Simulation summary

[the study of a defect (r2SCAN+rVV10, against HSE06's band edges)] Te2O3F2 (P-1, #2), substitutional antimony impurity at the tellurium site: ΔE_f of the defect at midgap under optimal growth conditions for its formation = 0.45 eV
[the study of a defect (r2SCAN+rVV10, against HSE06's band edges)] KLaSiSe4 (P21), interstitial H: ΔE_f of the defect at midgap under optimal growth conditions for its formation = 1.82 eV, defect formation energy of interstitial hydrogen in the +1 charge state for E_F at the top of the valence band = 0.33 eV
[the study of a defect (r2SCAN+rVV10, against HSE06's band edges, with one trapped carrier's self-interaction removed)] bismuth magnesium chloride Bi2Mg3Cl12 (P312, #149), substitutional lithium impurity at the magnesium site: ΔE_f of the defect at midgap under optimal growth conditions for its formation = -0.06 eV
[the study of a defect (r2SCAN, against HSE06's band edges, with one trapped carrier's self-interaction removed)] zinc beryllium sulfide ZnBeS2 (P3m1, #156), substitutional phosphorus impurity at the sulfur site: ΔE_f of the defect at midgap under optimal growth conditions for its formation = 0.26 eV
[the study of a defect (r2SCAN, against HSE06's band edges)] calcium gallium oxide CaGa2O4 (Cmcm, #63), oxygen vacancy: ΔE_f of the defect at midgap under optimal growth conditions for its formation = -0.74 eV
[the study of a defect (r2SCAN+rVV10, against HSE06's band edges)] Re4Te3Se5 (P1), interstitial H: ΔE_f of the defect at midgap under optimal growth conditions for its formation = 1.86 eV
[the study of a defect (r2SCAN+rVV10, against HSE06's band edges)] vacancy-ordered double perovskite Rb2TeCl6 (Fm-3m, #225), hydrogen in an interstitial position: ΔE_f of the defect at midgap under optimal growth conditions for its formation = 1.56 eV, defect formation energy of interstitial hydrogen in the +1 charge state for E_F at the top of the valence band = -0.03 eV
[the study of a defect (r2SCAN+rVV10, against HSE06's band edges)] K2PdP2 (Cmcm), interstitial H: ΔE_f of the defect at midgap under optimal growth conditions for its formation = 1.49 eV
[the study of a defect (r2SCAN, against HSE06's band edges)] calcium copper sulfide CaCu2S2 (P4_2/m, #84), hydrogen in an interstitial position: ΔE_f of the defect at midgap under optimal growth conditions for its formation = 2.10 eV
[the study of a defect (r2SCAN, against HSE06's band edges)] ordered AlAs0.8P0.2 (Cmc2_1, #36), hydrogen in an interstitial position: ΔE_f of the defect at midgap under optimal growth conditions for its formation = 1.78 eV
[the study of a defect (r2SCAN, against HSE06's band edges)] PoO2 (Fm-3m, #225), substitutional bismuth impurity at the polonium site: ΔE_f of the defect at midgap under optimal growth conditions for its formation = 0.54 eV
[the study of a defect (r2SCAN+rVV10, against HSE06's band edges, with one trapped carrier's self-interaction removed)] Ba5W2O11 (Immm), interstitial H: ΔE_f of the defect at midgap under optimal growth conditions for its formation = 0.21 eV